Computed values

We ran r2SCAN on β-SrBr2 (Fm-3m) and found that its m*_DOS,e is 0.33 mₑ, its m*_DOS,h is 3.17 mₑ, its minimum energy separation to the next conduction band for states near the CBM is 0.77 eV, its effective electron mass mn* in the direction of lowest mass is 0.34 mₑ, its largest principal value of the conduction-band effective mass tensor is 0.34 mₑ and its energy of the lowest opposite-spin conduction state above the conduction band minimum is 0.00 eV.
We ran r2SCAN+rVV10, without spin-orbit coupling, at 300 K on ZrNb2WO20As4 (P4) and found that its m*_DOS,e is 2.31 mₑ and its m*_DOS,h is 4.54 mₑ.
When SnP2O7 (P21/c) is calculated with a calculation of effective masses (r2SCAN on HSE06's structure, without spin-orbit coupling), the m*_DOS,e is 0.64 mₑ, the m*_DOS,h is 7.45 mₑ, the average hole effective mass is 5.94 mₑ, the minimum energy separation to the next conduction band for states near the CBM is 0.29 eV, the effective electron mass mn* in the direction of lowest mass is 0.62 mₑ and the largest principal value of the conduction-band effective mass tensor is 0.70 mₑ.
When BeZn5Se4Br4 (P-42m) is calculated with a calculation of effective masses (r2SCAN on HSE06's structure, without spin-orbit coupling), the m*_DOS,e is 0.28 mₑ, the m*_DOS,h is 4.69 mₑ, the average hole effective mass is 1.47 mₑ, the minimum energy separation to the next conduction band for states near the CBM is 0.90 eV, the effective electron mass mn* in the direction of lowest mass is 0.24 mₑ and the largest principal value of the conduction-band effective mass tensor is 0.38 mₑ.
When ordered Mg0.2Zn0.8O (P21) is calculated with r2SCAN, the m*_DOS,e is 0.25 mₑ, the m*_DOS,h is 3.69 mₑ, the minimum energy separation to the next conduction band for states near the CBM is 3.33 eV, the effective electron mass mn* in the direction of lowest mass is 0.26 mₑ, the largest principal value of the conduction-band effective mass tensor is 0.26 mₑ and the energy of the lowest opposite-spin conduction state above the conduction band minimum is 0.00 eV.
We ran r2SCAN on Ba2PbTiO6 (Fm-3m) and found that its m*_DOS,e is 0.78 mₑ, its m*_DOS,h is 6.79 mₑ, its minimum energy separation to the next conduction band for states near the CBM is 1.58 eV, its effective electron mass mn* in the direction of lowest mass is 0.38 mₑ, its largest principal value of the conduction-band effective mass tensor is 0.38 mₑ and its energy of the lowest opposite-spin conduction state above the conduction band minimum is 0.00 eV.
When α-MgH2 (P42/mnm) is calculated with a calculation of effective masses (r2SCAN on HSE06's structure, without spin-orbit coupling), the m*_DOS,e is 1.29 mₑ, the m*_DOS,h is 8.74 mₑ, the average hole effective mass is 1.38 mₑ, the minimum energy separation to the next conduction band for states near the CBM is 0.15 eV, the effective electron mass mn* in the direction of lowest mass is 0.50 mₑ and the largest principal value of the conduction-band effective mass tensor is 0.51 mₑ.
When Hf(CN2)2 (Pn-3m) is calculated with r2SCAN, the m*_DOS,e is 1.63 mₑ, the m*_DOS,h is 7.71 mₑ, the minimum energy separation to the next conduction band for states near the CBM is 0.00 eV, the effective electron mass mn* in the direction of lowest mass is 0.66 mₑ, the largest principal value of the conduction-band effective mass tensor is 0.66 mₑ and the energy of the lowest opposite-spin conduction state above the conduction band minimum is 0.00 eV.